Calculations on a Fe substitutional on C (FeC) in zinc-blende silicon carbide (charge state +3, 3 unpaired electrons, off-site Fe resembling a vacancy-interstitial pair) with PBEsol (remark: from a small supercell, whose images affect the defect strongly) yield a distance from Fe to C (the 3 nearest C among the neighbors of Fe and of its starting site) of 2.00 Å, a stretching force constant between Fe and C (the 3 nearest C among the neighbors of Fe and of its starting site) of 7.9 eV/Å², a distance from Fe to Si (the 3 nearest Si among the neighbors of Fe and of its starting site) of 2.22 Å, a stretching force constant between Fe and Si (the 3 nearest Si among the neighbors of Fe and of its starting site) of 9.8 eV/Å², a distance from Fe to Si (the 4th to 6th nearest Si among the neighbors of Fe and of its starting site) of 2.45 Å and a stretching force constant between Fe and Si (the 4th to 6th nearest Si among the neighbors of Fe and of its starting site) of 4.7 eV/Å².
With r2SCAN, we obtain for GaAlAs2 (P-4m2) with Mg on 12.5% of the Al sites (1.4×10²¹ cm⁻³) (ordered alloy, periodic array of neutral dopants, at the undoped r2SCAN lattice) (remark: the same calculation in HSE06 missed its lab check) a change from spin-orbit coupling in the optical effective mass (undoped host with as many holes in rigid bands) of 19 %.
Calculations on antisite Te on the Cd sublattice (TeCd) in cadmium telluride (charge 0, atom: Te with 3 Cd at 2.76 Å, 2.8 Å from the defect) with r2SCAN yield a Bader charge of Te (ground state) of -0.55 e and a change in the Bader charge of Te (from the perfect crystal) of 0.05 e.
Calculations on the etch step (*N)3Si(NH2) + HF(g) + HF(g) → (*N)2SiF(NH2) + *NH + HF(g) (HF breaking the Si-N back bond, with a second HF as the proton's relay) on amorphous Si3N4 with 4.3 NH2 and 4.3 NH per nm² (1.16 nm² cell, Si site starting with 1.73, 1.73, 1.79 and 1.79 Å bonds to N) with r2SCAN+rVV10 (remark: a proton is already shared or passed in the adsorbed state; one patch of a glass that a learned potential made; one site of one small amorphous model; the surface is metastable, as it has a lower form) yield a zero-point correction to the co-adsorption energy of both molecules before reaction of 0.19 eV.
Calculations on an O atom (bonded to 1 Ga and 3 Zn; 3.45 Å from the defect) at interstitial H (charge +1; as a hydroxyl; nearest metals Zn at 2.2 Å, Ga at 2.5 Å, Zn at 2.5 Å, Zn at 2.9 Å and Ga at 3.0 Å) in gallium zinc oxide (amorphous, 1 Ga per 2 Zn) with HSE06 on r2SCAN geometries (remark: such values missed their lab check; a learned potential made the glass) yield a quadrupole coupling C_Q of ¹⁷O of -2.75 MHz.
Calculations on an N atom (bonded to 2 C and Zr) of intact adsorbed ZrCp(NMe2)3 on bare Ge(100) p(2×2) surface with tilted dimers (θ = 0.78 nm⁻²) with r2SCAN+rVV10 yield a shortest bond length N-C of 1.44 Å, a longest bond length N-C of 1.45 Å, a bond length N-Zr of 2.00 Å and a height above the adsorbate-free surface's top heavy atom of 3.4 Å.
Calculations on an In atom (in C2H6In; bonded to 2 C, and to 2 Co of the surface) of the adsorbed product of the step InMe3 → InMe2* + Me* on bare Co(0001) surface (θ = 1.19 nm⁻²) with RPBE ΔSCF on r2SCAN+rVV10 geometries (remark: its lab check passed, but had no case like this; its calibration, in a metal, may not carry over; the product may have lower forms) yield a core-level In 3d5/2 binding energy (from the Fermi level, calibrated to one measured line) of 443.61 eV.
With ωB97M-V//r2SCAN+rVV10, we obtain for the reaction Sc(CH3CN)* + 3 F* → Sc vacancy + ScF3(CH3CN)(g) at a top Sc atom (originally bonded to 5 F) on (100) ScF3 at the fivefold site (A = 1.62 nm² per surface cell) (remark: not checked against measurements; includes a rearrangement of the surface; the vacancy's form may be peculiar to r2SCAN+rVV10) a desorption energy of the etch product of 5.75 eV.
With LAK on r2SCAN geometries, we obtain for an H atom (of a hydroxyl; nearest O at 0.974 and 2.04 Å; its O has Ga at 1.85 Å (which has 4 O), In at 2.15 Å (6 O)) at interstitial H (charge +1; as a hydroxyl; nearest metals Ga at 2.4 Å, In at 2.6 Å, In at 2.7 Å, In at 3.0 Å and Ga at 3.1 Å) in indium gallium oxide (amorphous, 1 In per 2 Ga) (remark: such values missed their lab check, which had only other elements; a learned potential made the glass) a quadrupole coupling C_Q of ²H of 0.263 MHz and a field-gradient asymmetry η of 0.10.
Calculations on diffusion of the Mo self-interstitial along the coincidence interface of tetragonal MoSi2(110) with N-terminated TiN(111) (matched at 4:9 surface cells, rotated by 0.1°, TiN strained by 0.9% and 0.6%) with r2SCAN (remark: this method missed its lab check; an idealized interface) yield a migration barrier (along [-111]) of 3.08 eV, a migration barrier (in the plane, perpendicular to [-111]) of 3.08 eV, a migration barrier in the easiest direction minus the bulk's of 1.69 eV and a migration barrier in the easiest direction minus the bulk's, plus the segregation energy of -6.26 eV.
Calculations on Cd migration by the vacancy mechanism in TiSi2 in Cmcm (on Si's site, paired with a vacancy of Si, axes a < c < b) with optB86b-vdW on r2SCAN geometries (remark: not checked against measurements; activation energies built on it missed their lab check) yield a migration barrier (along [100]) of 0.62 eV, a upper bound on the migration barrier (within the (010) plane) of 0.65 eV, a upper bound on the migration barrier (in all three dimensions) of 2.11 eV and a top of the highest hop in which the guest moves (above the lowest guest-vacancy pair) of 0.32 eV.
Calculations on Al lattice sites left vacant at random in cubic cobalt aluminide in Pm-3m, #221 (6.1 per 100 lattice sites, i.e. 12% of the Al sublattice, ferromagnetic initialization, static lattice, directionally averaged, two-current model) with LDA + Kubo-Greenwood on PBEsol geometries (remark: spin mixing could raise it; not fully relaxed) yield a residual resistivity of 51.0 μΩ cm and a residual resistivity per defect concentration of 8.3 μΩ cm per % of sites.